First-principles data

WC predicts that cubic NaLi3F4 [Pm-3m, #221] (remark: doubtful: it includes the strain energy of another functional's geometry) has a ΔH_mix relative to LiF (Fm-3m) and NaF (Fm-3m) of 71.72 meV/atom.